{"formula": "Li₅TiAg₄", "sg": "P4/nmm", "xc": "r2SCAN meta-GGA", "calculated band gap [eV]": 0.0}
{"formula": "KLiTl2O4", "sg": "I-42m", "xc": "r2SCAN meta-GGA", "volume [Å³ per atom]": 16}
{"formula": "LaPt₅Bi", "sg": "R3̄m", "case": "NSP calculation", "xc": "r2SCAN meta-GGA", "formation energy [eV per atom]": -0.7}
{"formula": "WMoC₂", "sg": "Pmm2", "xc": "r2SCAN meta-GGA", "formation energy [eV per atom]": -0.2}